{"compound": "Ta3Sn2KO10", "space_group": "P4/mmm", "method": "r²SCAN", "crystal density [g/cm3]": 6.95, "decomposition energy ΔEd (compound minus competing phases) [meV/atom]": 148, "cohesive energy (E_coh) [eV atom⁻¹]": 6.22}
{"compound": "NaNbB2O6", "space_group": "Cc", "method": "r2SCAN+rVV10", "crystal density [g/cm3]": 3.21, "decomposition energy ΔEd (compound minus competing phases) [meV/atom]": 63, "cohesive energy (E_coh) [eV atom⁻¹]": 6.41}
{"compound": "PdRaH2", "space_group": "P4/mbm", "method": "r2SCAN+rVV10", "crystal density [g/cm3]": 8.05, "decomposition energy ΔEd (compound minus competing phases) [meV/atom]": 10, "cohesive energy (E_coh) [eV atom⁻¹]": 3.22, "DOS at EF [per eV per atom]": 0.05}
{"compound": "ThCl3", "space_group": "P63/m", "system": "without spin polarization", "method": "r²SCAN", "crystal density [g/cm3]": 5.23, "cohesive energy (E_coh) [eV atom⁻¹]": 4.74, "DOS at EF [per eV per atom]": 0.276}
{"compound": "ZnGa3", "space_group": "Pm-3m", "method": "r²SCAN", "crystal density [g/cm3]": 6.75, "decomposition energy ΔEd (compound minus competing phases) [meV/atom]": 133, "DOS at EF [per eV per atom]": 0.29}
{"compound": "PtPdMg2", "space_group": "I4/mmm", "method": "r²SCAN", "crystal density [g/cm3]": 9.35, "decomposition energy ΔEd (compound minus competing phases) [meV/atom]": -9, "cohesive energy (E_coh) [eV atom⁻¹]": 4.13, "DOS at EF [per eV per atom]": 0.23}
{"compound": "ZrSrAs", "space_group": "I4/mmm", "method": "r2SCAN+rVV10", "crystal density [g/cm3]": 5.46, "decomposition energy ΔEd (compound minus competing phases) [meV/atom]": 159, "cohesive energy (E_coh) [eV atom⁻¹]": 4.64, "DOS at EF [per eV per atom]": 0.76}
{"compound": "Al2CF2", "space_group": "P3m1", "method": "r2SCAN+D4", "crystal density [g/cm3]": 3.25, "decomposition energy ΔEd (compound minus competing phases) [meV/atom]": 502}
{"compound": "LiYSiO4", "space_group": "Pna21", "method": "r²SCAN", "crystal density [g/cm3]": 3.73, "decomposition energy ΔEd (compound minus competing phases) [meV/atom]": 16, "cohesive energy (E_coh) [eV atom⁻¹]": 6.36}
{"compound": "orthorhombic BaBr2", "method": "r²SCAN", "crystal density [g/cm3]": 4.76, "cohesive energy (E_coh) [eV atom⁻¹]": 4.11, "expt.": "density = 4.781 g/cm³ (C23), cohesive energy = 3.97 eV per atom"}
{"compound": "HfAc2O5", "space_group": "Pnma", "method": "r²SCAN", "crystal density [g/cm3]": 9.56, "cohesive energy (E_coh) [eV atom⁻¹]": 7.14}
{"compound": "Na2CN2", "space_group": "C2/m", "method": "r²SCAN", "crystal density [g/cm3]": 2.19, "decomposition energy ΔEd (compound minus competing phases) [meV/atom]": -158}
{"compound": "NbBiS2", "space_group": "P63/mmc", "method": "r²SCAN", "crystal density [g/cm3]": 6.94, "DOS at EF [per eV per atom]": 0.17}
{"compound": "CaZn(SCN)4", "space_group": "C2", "method": "r²SCAN", "crystal density [g/cm3]": 2.00, "decomposition energy ΔEd (compound minus competing phases) [meV/atom]": 293, "cohesive energy (E_coh) [eV atom⁻¹]": 4.85}
{"compound": "V2UO8", "space_group": "C2/m", "system": "without spin polarization", "method": "r2SCAN+rVV10", "crystal density [g/cm3]": 5.53, "cohesive energy (E_coh) [eV atom⁻¹]": 6.25, "expt.": "V2UO8 (orthorhombic, Pnma): density = 4.43 g/cm³ (experimental density)"}
{"compound": "P4O7S", "space_group": "Pmn21", "method": "r2SCAN+rVV10", "crystal density [g/cm3]": 2.67, "cohesive energy (E_coh) [eV atom⁻¹]": 4.82}
{"compound": "Sb3O5F3", "space_group": "P1", "method": "r2SCAN+D4", "crystal density [g/cm3]": 5.39, "decomposition energy ΔEd (compound minus competing phases) [meV/atom]": 29}
{"compound": "NiPtBe2", "space_group": "Fm-3m", "method": "r²SCAN", "crystal density [g/cm3]": 11.21, "decomposition energy ΔEd (compound minus competing phases) [meV/atom]": -38, "cohesive energy (E_coh) [eV atom⁻¹]": 5.13, "DOS at EF [per eV per atom]": 0.36}
{"compound": "stibnite (Sb2S3)", "space_group": "Pnma", "method": "r2SCAN+rVV10", "crystal density [g/cm3]": 4.31, "decomposition energy ΔEd (compound minus competing phases) [meV/atom]": 28, "cohesive energy (E_coh) [eV atom⁻¹]": 3.26, "expt.": "density = 4.63 g/cm³ (stibnite, calculated from X-ray cell), cohesive energy = 3.12 eV per atom (heats of formation)"}
{"compound": "AlGeTe", "space_group": "R-3m", "method": "r2SCAN+D4", "crystal density [g/cm3]": 4.44}
{"compound": "K2CsOI", "space_group": "P63/mmc", "method": "r2SCAN+rVV10", "crystal density [g/cm3]": 3.66, "cohesive energy (E_coh) [eV atom⁻¹]": 2.83}
{"compound": "Ge2Te3Br4", "space_group": "P-3m1", "method": "r2SCAN+D4", "crystal density [g/cm3]": 4.91, "decomposition energy ΔEd (compound minus competing phases) [meV/atom]": 73}
{"compound": "VMnCs2I6", "space_group": "Fm-3m", "method": "r2SCAN+U", "crystal density [g/cm3]": 4.75, "decomposition energy ΔEd (compound minus competing phases) [meV/atom]": 65}
{"compound": "SnAgF5", "space_group": "I-4", "method": "r2SCAN+rVV10", "crystal density [g/cm3]": 4.94, "cohesive energy (E_coh) [eV atom⁻¹]": 3.84}